According to r2SCAN+rVV10//rev-vdW-DF2, H abstraction from the hfac ligand, Rh(hfac)(CO)₂* → Rh(CF₃C(O)CC(CF₃)O)(CO)₂* + H*, on Al-covered Rh(211) (5.6 nm⁻²) (1.78 nm² cell, hfac: hexafluoroacetylacetonate) (remark: the same calculation in rev-vdW-DF2 missed its lab check on clean surfaces' barriers; the barrier may be too low, as DFT didn't follow the whole path; the slab's lower magnetic state isn't used) has a TS energy vs. gas-phase reactant of -3.99 eV.

According to PBEsol ΔSCF on r2SCAN+rVV10 geometries, an F atom (in FS; bonded to S) of reacted SF4 (split into FS (on Si) and 3 × F (on Si)) on clean (100) surface of silicon with p(2×2) ordering of buckled dimers (adsorption density 0.85 nm⁻²) (remark: not checked against measurements; other products may be lower; less sure, as electrons probably drifted into a level that the hole pulls down) has a core-level F 1s binding-energy shift relative to F bonded to S in gaseous SF₄, a mean over 4 such atoms of -4.00 eV.

At the HSE06 hybrid DFT level, an O vacancy with added H and F near the interface of orthorhombic Hf0.5Zr0.5O2(100) on amorphous SiO2 (0.7 Å into the orthorhombic Hf0.5Zr0.5O2 from interface 1) (remark: one site in one model) shows a total spin magnetization in charge state -2 of 0.00 μB.

According to DD-PBE0 + transition-state theory with r2SCAN prefactors, missing oxygen atom in amorphous Ga-Zn oxide with an Ga-to-Zn atomic ratio of 1:1 (mean across sites) (remark: a learned potential made the glass; not checked against measurements; in r2SCAN it would probably ionise first at most sites; a larger cell would probably lower r2SCAN's barrier at some sites) has a log₁₀ Γ_v (Γ_v in s⁻¹), minimum-barrier vacancy hop, charge 0, T = 100 °C of -12.7, a log₁₀ Γ_v (Γ_v in s⁻¹), minimum-barrier vacancy hop, charge 0, T = 250 °C of -5.1 and a log₁₀ Γ_v (Γ_v in s⁻¹), minimum-barrier vacancy hop, charge 0, T = 400 °C of -0.9.

According to r2SCAN meta-GGA, an As vacancy near the interface of pseudomorphic Al0.25Ga0.75As on GaAs(001) (9.2 Å into the GaAs from interface 1, at a site bonded to 4 Ga) (remark: one site in one model; the same calculation in HSE06 missed its lab check) has a defect transition level (+1/-1) above E_V of GaAs of 0.45 eV.

According to r2SCAN+rVV10, the reaction Mg(C5H5)2(g) + NH2* → NH(MgC5H5)* + C5H6(g) (exchange with a surface group; the two bonds swap partners) at a surface Ga atom on H-precovered Al₀.₂₅Ga₀.₇₅N(0001), reaction site excepted (H-covered to 0.75 monolayer, next to an H-covered Ga, 1.04 nm² periodic surface cell) (remark: not checked against measurements; a higher saddle may lie on the way; one random arrangement of the alloy; the saddle covers only a later part of the step; the saddle covers only part of the step; the surface rearranged as it relaxed) has a reverse activation energy from the adsorbed products of 0.60 eV.

According to HSE06 hybrid DFT, a near-interface F-decorated C_Si defect in the polar-face SiO₂/4H-SiC stack (in the 4H-SiC, 5.8 Å away from interface 1 with SiO₂, Si face (0001)) (remark: one site in one model; a metastable level; includes a wider rearrangement of the stack; this method missed its lab check) has a +3/+2 trap level above the valence band edge of 4H-SiC of 1.01 eV and a +2/+1 trap level above the valence band edge of 4H-SiC of 0.67 eV.

At the r2SCAN meta-GGA level, an O vacancy with added F near the interface of HfO₂/SiO₂ on Si(001) (0.1 Å into amorphous SiO₂ from interface 1, the upper Si(001) face against SiO₂) (remark: one site in one model; the same calculation in HSE06 missed its lab check) shows a +1/-1 CTL with respect to the VBM of Si of 0.60 eV.

According to HSE06 hybrid DFT, Ni on the Sn site in cassiterite (SnO₂) (spin state with total moment 0 μB for defect charge 0 and 1 μB for defect charge -1, metastable form of the defect at charge -1) has a mass-weighted displacement ΔQ between charge states 0 and -1 of 1.70 amu^½ Å and a maximum atomic displacement between charge states 0 and -1 of 0.15 Å.

At the HSE06 hybrid DFT level, C on the O site next to Ga on the Al site in α-Al₂O₃ [R3̄c] (most stable geometry for each charge state) (remark: not checked against measurements) shows a relaxation volume ΔV_rel of the -2 charge state, Fermi energy at the valence band edge of 14.9 Å3, a relaxation volume at charge -2, Fermi level at the bottom of the conduction band of -1.5 Å3, a strain derivative of the defect formation energy, dE_f/dε, for biaxial tension in the (001) plane, q = -2, E_F at the VBM of -538 meV/%, a lowest slope of formation energy vs. tensile strain among defect orientations, uniaxial stress along [100], charge -2, Fermi level at the valence band maximum of -206 meV/% and a max. dE_f/dε over orientations (uniaxial stress ∥ [100], tensile ε > 0, q = -2, E_F = E_VBM) of -169 meV/%.

According to rev-vdW-DF2, Sc in place of one Si atom 4.2 Å below the Si-terminated MnP-type RhSi(011) surface (axes b < a < c) has a z(Sc) − z(top atoms of clean surface) of -4.20 Å, a displacement Δr of Sc from its nominal lattice site of 0.15 Å, a nearest Sc–Rh separation of 2.53 Å, a nearest Sc–Si separation of 2.80 Å, a q_Bader(Sc) of 1.41 e and a largest atomic displacement in the host lattice of 0.34 Å.

At the r2SCAN ΔSCF on r2SCAN+rVV10 geometries level, a surface Zr atom (bonded to 6 O, and to N of the adsorbate; 1.5 Å below the adsorbate-free surface's top heavy atom; one of 2 alike) beside intact adsorbed Sn(NMe2)4 on hydroxylated (1̄11) surface of monoclinic ZrO₂ with 4.5 bridging OH groups per nm² (adsorption density 0.75 nm⁻²) (remark: its lab check passed, but had no case like this; a bond of the surface opens; less sure, as electrons probably drifted into a level that the hole pulls down; less sure for a transition metal in a compound) shows an E_B(Zr 3d5/2) − E_B(substrate Zr 3d5/2) of -0.10 eV and a core-hole screening contribution to the Zr 3d5/2 BE shift relative to the substrate signal of -0.03 eV.